First-principles data

When the (010) surface of BaBi2O6 (Fddd) (8.1 Å film) is calculated with DFT-HSE06, the surface energy γ is 0.68 J/m2.

We ran r2SCAN+SOC on a (100)-oriented RuSrSi$_3$ surface (I4mm) (4.2 Å slab) (remark: doubtful: it includes the strain energy of another functional's geometry) and found that its surface energy γ is 1.12 J/m2.